Calculated properties

According to DFT (r2SCAN), the Nb-Pd-Al compound NbPd₅Al (P4/mmm) has an ε_2 at 3 eV excluding the intraband (Drude) term of 24 and an ε_2 at 5 eV excluding the intraband (Drude) term of 6.4.
At the DFT (r2SCAN) level, the Hf-Pd-Al compound HfPd₁₂Al₃ (P4/mmm) shows a Drude plasma frequency of 3.59 eV, a v_F,rms of 3.45 ×10⁵ m/s, an electrical resistivity times electron MFP of 15.6 ×10⁻¹⁶ Ω m², a minimum plasma frequency of 2.50 eV, a maximum Drude plasma frequency of 4.03 eV and a ρλ product along the best axis of 13.1 ×10⁻¹⁶ Ω m².
According to DFT (r2SCAN), the strontium silver zinc fluoride Sr₂AgZnF₈ (P-1) has a local magnetic moment on Ag of 0.58 μ_B.
According to hybrid DFT (HSE06), the cesium thulium neptunium selenide Cs₂TmNpSe₄ (P2/m) (remark: 4f levels left out) has a calculated min. direct gap of 1.50 eV.
At the r2SCAN+rVV10 level, the yttrium gold tin telluride YAuSnTe₃ (P2₁/m) shows a n(Y 4d) per atom summed over filled states of 2.0, a n(Au 5d) per atom summed over filled states of 9.7, a band center ε_5d − E_VBM of occupied Au states of -4.25 eV, a n(Sn 5s) per atom summed over filled states of 1.9, a band center ε_5s − E_VBM of occupied Sn states of -6.20 eV and a n(Sn 5p) per atom summed over filled states of 1.8.
According to DFT (r2SCAN), the Cr-Rh-Au compound CrRh₂Au (P4/mmm) has a formation energy per atom of -0.05 eV/atom.
At the DFT (r2SCAN) level, ordered Hf₀.₅Zr₀.₅Co (P4/mmm) shows a magnetic polarization J of 0.35 T and a spin polarization ratio at the Fermi level of 59 %.
At the r2SCAN+U level, the yttrium gallium chromium oxide Y₃Ga₃Cr₂O₁₂ (Ia-3d) shows a ΔE to next VB (same spin) of 0.00 eV.